Simulation summary

With r2SCAN+rVV10, against HSE06's band edges, we obtain for an interstitial H atom in HgZn2Be2Te5 (I-4m2) a donor ionisation energy (E_C − E_D) of 1.39 eV, an acceptor ionisation energy (E_A − E_V) of 0.60 eV, an energy separation between the deepest defect level and the nearest band edge of 0.60 eV and an E_f(H_i⁺, E_F = E_VBM) of 1.21 eV. With r2SCAN+rVV10, against HSE06's band edges, we obtain for an interstitial H atom in Cu2Al2Te3Se (Pmn2_1) a donor ionisation energy (E_C − E_D) of 1.29 eV, an acceptor ionisation energy (E_A − E_V) of 0.26 eV, an energy separation between the deepest defect level and the nearest band edge of 0.26 eV and an E_f(H_i⁺, E_F = E_VBM) of 1.48 eV. Calculations on As-site Ge in TlAlAs2S5 (P1) with r2SCAN, against HSE06's band edges yield a donor ionisation energy (E_C − E_D) of 1.27 eV, an acceptor ionisation energy (E_A − E_V) of 1.19 eV and an energy separation between the deepest defect level and the nearest band edge of 1.19 eV. With r2SCAN, against HSE06's band edges, we obtain for Ge-site Mn in Ca2HfGeO6 (P2_1/c) a donor ionisation energy (E_C − E_D) of 5.52 eV and an acceptor ionisation energy (E_A − E_V) of 3.75 eV.